With DFT-PBEsol, we obtain for a neutral S vacancy (next to 1 Ta and 2 Zr) in ZrTa2MoS8 [Pmm2] (24-atom cell, from the pure elements) (remark: doubtful: it includes the strain energy of another functional's geometry) an E_form of 2.26 eV. With DFT-r2SCAN, we obtain for neutral Va_Mn in YMnSi [Pnma, no. 62] (24-atom cell, from the pure elements) an E_form of 1.27 eV. Calculations on neutral Va_S (site 7 of 7) in Nb2Mo2S7Se [P3m1, no. 156] (36-atom cell, from the pure elements) with vdW-DF (remark: doubtful: it includes the strain energy of another functional's geometry) yield an E_form of 2.53 eV. With r²SCAN+rVV10, we obtain for a neutral Sn interstitial in SrMnSn [P4/nmm] (24-atom cell, from the pure elements) (remark: doubtful: it includes the strain energy of another functional's geometry) an E_form of 2.05 eV. With DFT-HSE06, we obtain for neutral Va_N in Ti3HfCN3 [Pm-3m, no. 221] (32-atom cell, from the pure elements) (remark: doubtful: it includes the strain energy of another functional's geometry) an E_form of 2.93 eV. With optB88-vdW, we obtain for neutral In_Al in InAlB2P4 [Pmm2, no. 25] (32-atom cell, from the pure elements) (remark: doubtful: it includes the strain energy of another functional's geometry) an E_form of 1.80 eV. With DFT-HSE06, we obtain for a neutral N vacancy in GaN [P42/mnm] (32-atom cell, Ga-rich) (remark: doubtful: it includes the strain energy of another functional's geometry) an E_form of 3.24 eV. Calculations on neutral Va_Ta in Ta3Pd [Pm-3n, no. 223] (32-atom cell, Pd-rich) with OFR2 (remark: doubtful: it includes the strain energy of another functional's geometry) yield an E_form of 2.35 eV. With DFT (LDA), we obtain for neutral Va_F (next to 1 La and 1 Mn) in LaMnF5 [C2/c, no. 15] (28-atom cell, from the pure elements) (remark: not the ground state; doubtful: it includes the strain energy of another functional's geometry) an E_form of 6.47 eV. Calculations on neutral Va_Cu in LaCu2Sb2S2O4 [I4/mmm, no. 139] (44-atom cell, from the pure elements) with r²SCAN+D3(BJ) yield an E_form of 1.12 eV. Calculations on neutral Ir_Y in SrYIr4 [F-43m, no. 216] (24-atom cell, from the pure elements) with r²SCAN+D3(BJ)+SOC yield an E_form of 4.93 eV. With DFT-PBEsol, we obtain for neutral F_i in In3PAs2 [P63mc, no. 186] (36-atom cell, from the pure elements) an E_form of -2.23 eV. With PET-OMat-S (machine-learned potential), we obtain for neutral N_i in Ca2PtNi3 [R-3m, no. 166] (24-atom cell, from the pure elements) an E_form of -0.31 eV. With mBEEF, we obtain for neutral Al_Ti in Hf2Ti2Al3 [Cmmm, no. 65] (28-atom cell, from the pure elements) (remark: doubtful: it includes the strain energy of another functional's geometry) an E_form of 0.63 eV. With SG4, we obtain for neutral Va_La in SrLaRu2Si2 [P4mm, no. 99] (24-atom cell, from the pure elements) an E_form of 3.02 eV. Calculations on a neutral In-on-Ga antisite in In3Ga2N5 [Imm2] (30-atom cell, from the pure elements) with DFT-HSE06 (remark: doubtful: it includes the strain energy of another functional's geometry) yield an E_form of 1.23 eV.